Simulation summary

| Crystal | Space group | System | Theory | Remark | Result |
|---|---|---|---|---|---|
| O vacancy binding two H atoms in amorphous In-Ga-Zn-O (In:Ga:Zn = 1:4:1) | - | - | r2SCAN | a learned potential made the glass; not checked against measurements; the RPA puts such levels lower in energy | σ[ε(+2/0)], site-to-site 0.34 eV; standard deviation of the (+2/0) charge transition level over sites, after any downhill hop in each charge state 0.28 eV |
| SiIN(C(CH3)(NCH3))(CH3)* → Me-amd* + SiI* on the Co/Si-terminated CoSi(100) surface | - | Me-amd: N,N'-dimethylacetamidinate | r2SCAN+rVV10//rev-vdW-DF2 | not checked against measurements; an adsorbate has partly split; close to its periodic image, so may depend on the cell's size; the slab's lower magnetic state isn't used | reaction energy at infinite separation of the adsorbed species -0.46 eV |
| H2S adsorbed on bare rutile GeO2(110) | - | coverage 0.93 per nm², reacted: split into SH (on Ge) and H (on O), 1 S-H bond opened | r2SCAN+rVV10 | - | nonlocal dispersion contribution to the adsorption energy -0.23 eV |
| pristine Si(100) in the p(2×2) buckled-dimer reconstruction after an uptake of 5.1 HF nm⁻² | - | recoil ejection of SiF2 from the surface, single 5.607 eV recoil event, entire SiF2 fragment knocked perpendicularly away from the surface, initially held by 2 Si–Si bonds with its Si atom 1.37 Å lower than the highest atom, lateral cell area 1.18 nm², 0 K | r2SCAN molecular dynamics | - | peak restoring force on the SiF2 group 3.41 eV/Å; distance risen by the SiF2 when the restoring force peaks 1.08 Å; ejection angle from the surface normal as the SiF2 clears the surface 10 degrees; in-plane translational energy of SiF2 on leaving the surface 0.01 eV; internal (rotational + vibrational) kinetic energy of the ejected SiF2 as it comes clear 0.13 eV; slab KE as the SiF2 fragment clears the surface 1.32 eV |
| InGaZnO4 | P2/m | Sn on In's site next to a vacancy of In, Ga and Zn ordered in rows, charge -1, spin 1/2, on the In site with 6 O at a mean 2.19 Å and the In site with 6 O at a mean 2.19 Å, about C1 symmetry, nucleus: In with 6 O at 2.09 to 2.26 Å, 2.23 Å from the atom with the most spin | DD-PBE0 on HSE06 geometries | the isotropic part lacks core polarization | indium-115 isotropic HFC constant -77.0 MHz; anisotropic ¹¹⁵In hyperfine interaction constant b (A∥ = a + 2b) -2.13 MHz |
| a-Ga-Zn-O (Ga:Zn = 1:5) containing an H_i defect | - | Zn-bound H in charge state -1, bond length 1.57 Å, min. H···O separation 2.84 Å | r2SCAN | a learned potential made the glass; this method's wavenumbers just missed their lab check | highest-frequency H vibrational mode (harmonic) 1721 1/cm; net Bader charge of H -0.39 e |
| amorphous In-Zn oxide (In:Zn = 1:5) | - | Zn atom (bonded to 4 O; 2.90 Å from the defect) at interstitial H (charge +1; as a hydroxyl; nearest metals Zn at 2.5 Å, Zn at 2.5 Å, Zn at 2.5 Å, Zn at 2.6 Å and Zn at 2.7 Å) | HSE06 on r2SCAN geometries | such values missed their lab check; a learned potential made the glass; the sign means little, as η is near 1 | ⁶⁷Zn quadrupole coupling constant (C_Q) -18.5 MHz |
| gaseous NCl | - | name: nitrogen monochloride | ωB97M-V//ωB97X-D3(BJ) | - | N 2p contribution to the orbital from which the electron is removed in vertical ionisation 61 %; Cl 3p contribution to the orbital from which the electron is removed in vertical ionisation 37 %; r_rms (ionized orbital, vertical ionization) 1.3 Å |
| wurtzite AlN with Sc on 33.3% of the cation sites | - | (0001) film at 0% biaxial strain, one quasi-random Al32Sc16N48 cell, uniform polarization reversal through the layered hexagonal structure | r2SCAN | - | Psp (half the switching charge along c) 111.3 μC/cm² |
| baddeleyite-type HfO2 | - | substitutional phosphorus on the hafnium site, total spin moment of 0 μB in the +1 charge state and 1 μB in the 0 charge state, with a metastable structure in the +1 charge state | DD-r2SCAN | one charge is never the lowest (negative U); the host also self-traps holes; such values missed their lab check | Eem^vert (h⁺ capture, initial q = 0) 0.72 eV |
| Al(NMe2)3 adsorbed on bare C54-TiSi2(001) | - | molecularly adsorbed at 0.64 per nm² | r2SCAN+rVV10 | the thin slab distorts; the surface is metastable, as it has a lower form | shortest interfacial C-Ti bond, adsorbate C to substrate Ti 2.69 Å; shortest interfacial Al-Si bond, adsorbate Al to substrate Si 2.41 Å; shortest interfacial N-Ti bond, adsorbate N to substrate Ti 2.26 Å; shortest interfacial H-Ti bond, adsorbate H to substrate Ti 2.19 Å; largest change in Al-N bond length on adsorption 0.175 Å; largest change in C-N bond length on adsorption 0.035 Å |
| hexagonal La2O3 | P-3m1 | Si on O's site, on the 2d site with 4 La + 3 O neighbours at a mean 2.60 Å | DD-RSH-CAM | - | max. stable charge state q 6 e; lower limit of the stable charge states -2 e |
| the reaction CH3OH* → CH2OH* + H* on Ir(111) precovered with 3.9 F per nm² | - | 1.03 nm² cell | harmonic transition-state theory on r2SCAN+rVV10//rev-vdW-DF2 | the same calculation in rev-vdW-DF2 missed its lab check on clean surfaces' barriers | log10(kf/s⁻¹) at 200 °C 6.0; log10(kf/s⁻¹) at 300 °C 7.1; log10(kf/s⁻¹) at 400 °C 7.9; log10(k_rev/s⁻¹) at 300 °C, per site at unit coverages 5.7 |
| 0.25 ML O(hcp)/Ru(0001)-(2×2) | - | O atom (bonded to H and C, and to Ru of the surface; donating an H bond to O) of intact adsorbed iPrOH, adsorption density 0.99 nm⁻² | PBEsol ΔSCF on r2SCAN+rVV10 geometries | - | O 1s binding energy (referenced to the Fermi level, calibrated to one measured line) 532.96 eV |
| gaseous Si(NH2)3(OCH3) | - | - | ωB97X-D3(BJ) | - | net dipole moment 1.19 D |
| gaseous SiBr(OMe)3⁻ | - | doublet, anion of: bromotrimethoxysilane | ωB97X-D3(BJ) | the ion is at best metastable | minimum Hirshfeld spin population on a single methoxide ligand 0.05; maximum Hirshfeld spin population on a single methoxide ligand 0.14 |
| the gas-phase reaction BH2(NHtBu) → BH2(NH2) + Me2C=CH2 | - | - | transition-state theory on ωB97M(2)//PBE0-D3(BJ) | not checked against measurements | log10(k∞/s⁻¹) at 200 °C -23.3; log10(k∞/s⁻¹) at 300 °C -16.7; log10(k∞/s⁻¹) at 400 °C -12.0 |
| Al | Fm-3m, cubic | Mo_Al + N_i defect complex, 108-site cell, 2.12 Å separation, no common host neighbours, N with 3 Al neighbours | r2SCAN | - | change in relaxation volume upon pair formation 2.3 Å^3; greatest distance moved by a host atom 0.15 Å; Mo Bader charge -1.48 e; minimum Mo-Al distance 2.68 Å; offset Δr(Mo) from the lattice site 0.17 Å; N Bader charge -2.24 e |
| a single Ir adatom at an A step (with a square microfacet) of Cu(111) | - | - | transition-state theory on r2SCAN+rVV10 | this method missed its lab check on barriers; the adatom is metastable, as it's lower once it enters or rearranges the surface; the prefactor is assumed, and may be tenfold off; only a scale, as the barrier is under 3 kT | rate constant k(25 °C) per path for descent of the step by the exchange mechanism 1.1e+12 s⁻¹; rate constant k(100 °C) per path for descent of the step by the exchange mechanism 1.2e+12 s⁻¹; rate constant k(250 °C) per path for descent of the step by the exchange mechanism 1.4e+12 s⁻¹; rate constant k(400 °C) per path for descent of the step by the exchange mechanism 1.5e+12 s⁻¹ |
| 3C-SiC | F-43m, cubic | substitutional tantalum on the silicon site | DD-RSH-CAM + a hydrogenic model with r2SCAN's band mass | spin-orbit coupling matters here, and is left out; less sure for a partly filled d or f shell | trap level Et − Ev (0/+) 2.40 eV; trap depth Ec − Et (0/+) 0.04 eV |
| PH2* → PH* + H* on the Si-terminated (10-11) surface of hexagonal MoSi2 | - | - | rev-vdW-DF2 | the saddle is mainly another motion than the bond's breaking | length of the breaking P-H bond in the transition state 1.53 Å; imaginary frequency of the transition state (magnitude, rigid slab) 128 1/cm; q_Bader(ads) at the TS -0.51 e; zero-point energy contribution to the forward activation barrier -0.07 eV |
| dissociation of adsorbed CH3CH(CH3)NCH2 into adsorbed CH3CH(CH3)NCH and H on the Al/Co-terminated CoAl(110) surface | - | - | rev-vdW-DF2 | - | length of the breaking C-H bond in the transition state 1.50 Å; imaginary frequency of the transition state (magnitude, rigid slab) 630 1/cm; q_Bader(ads) at the TS -0.99 e |
| Mo | Im-3m | free-standing 1.73 nm thick (100) film, 11 atomic layers, 300 K, current along [001] | PBEsol + non-self-consistent spin-orbit coupling on rescaled r2SCAN geometries | not checked against measurements | ballistic conductance divided by width (Gb/W) 19.5 G₀/nm; specific ballistic conductance Gb/A 0.876 ×10¹⁵ S/m²; area-normalized ballistic conductance relative to bulk 0.676; ratio of electrical conductivity to that of the bulk for a common constant relaxation time 0.392 |
| Zn(O2CH)⁺ + Cl + 2e⁻ channel in electron ionization of gaseous ZnCl(O2CH) | - | - | B2GP-PLYP-D3(BJ)//ωB97X-D3(BJ) | not checked against measurements | reaction threshold energy from thermochemistry at 0 K 12.61 eV |
| Al3Sc | Pm-3m, cubic | Ni_Sc at the (111) CTB, mirror-related twin domains, vs. its bulk position | r2SCAN (VASP) | not checked against measurements; the reference site may not be converged; a lower structure may be missing | segregation energy at a site with 12 aluminum neighbours, 0.0 Å from the fault centre -0.158 eV; segregation energy at a site with 12 aluminum neighbours, 2.3 Å from the fault centre -0.197 eV; segregation energy at a site with 12 aluminum neighbours, 4.7 Å from the fault centre 0.034 eV |
| interstitial F at the Σ7 (321)[-111] symmetric tilt grain boundary in CsCl-type NiAl | - | GB solute coverage = 1.09 atoms nm⁻² | PBEsol | not checked against measurements | segregation energy from the same sort of site in bulk NiAl (negative if bound) at the most stable site -1.76 eV |
| the gas-phase silylation Al(CH3)2Cl + SiH2Cl2 → Al(SiHCl2)(CH3)Cl + CH4 | - | - | ωB97M-V//ωB97X-D3(BJ) | - | Eckart tunneling coefficient of the highest-lying transition state at 100 °C 4.7; Eckart tunneling coefficient of the highest-lying transition state at 200 °C 2.4; Eckart tunneling coefficient of the highest-lying transition state at 300 °C 1.7; Eckart tunneling coefficient of the highest-lying transition state at 400 °C 1.5 |
| amorphous GaZnO_x (Ga/Zn = 2/1) | - | O atom (bonded to 1 Ga and 2 Zn at 1.87 to 1.93 Å), no defects, quench #2 | r2SCAN with semicore states | such values missed their lab check; a learned potential made the glass | NQCC C_Q for ¹⁷O 4.72 MHz |
| amorphous In-Ga-Zn-O (In:Ga:Zn = 2:1:1) | - | Zn atom (neighbours O at 1.96, 2.00, 2.07 and 2.16 Å; H at 1.72 Å; nearest metal Zn at 2.81 Å; 1.72 Å from the defect) at interstitial H (charge -1; as H on metal; nearest metals Zn at 1.7 Å, Zn at 1.8 Å, In at 2.1 Å, In at 3.1 Å and In at 3.3 Å) | LAK on r2SCAN geometries | such values missed their lab check; a learned potential made the glass; usually not the lowest form at this charge | ⁶⁷Zn quadrupole coupling constant (C_Q) 17.5 MHz; quadrupolar asymmetry parameter ηQ 0.58 |
| V_O defect in the interface region of a-HfO2 on a-In2O3 | - | 0.5 Å into the amorphous In2O3 from interface 2, total charge 0, reaction: the O vacancy + H2 → 2 H on its cations | HSE06 | one path at one site in one model; may include a change elsewhere in the stack; not checked against measurements | reverse energy barrier 0.48 eV |
| CHC adlayer on the Ni-terminated δ-Ni2Si(100) surface (lattice parameters b < a < c) | - | simulation cell of 1.05 nm² in the surface plane | rev-vdW-DF2 | - | work function of the adsorbate-covered surface at 3.8 per nm² 4.60 eV; adsorbate Bader charge, averaged over the adlayer, at 3.8 adsorbates/nm² -1.06 e; work function of the adsorbate-covered surface at 4.8 per nm² 4.25 eV; adsorbate Bader charge, averaged over the adlayer, at 4.8 adsorbates/nm² -0.99 e; work function of the adsorbate-covered surface at 5.7 per nm² 3.97 eV; adsorbate Bader charge, averaged over the adlayer, at 5.7 adsorbates/nm² -0.92 e |
| AbA BcB CaC AbA BcB CaC AbA BcB-stacked 8-layer MoS2 | - | anion positions in capital letters, lowest atomic plane first | rev-vdW-DF2 with spin-orbit coupling | not checked against measurements | CBM weight on layer 3 from the bottom 22 %; CBM weight on layer 4 from the bottom 7 %; CBM weight on layer 5 from the bottom 2 %; CBM weight on layer 6 from the bottom 0.00 %; CBM weight on layer 7 from the bottom 0.00 %; CBM weight on layer 8 from the bottom 0.00 % |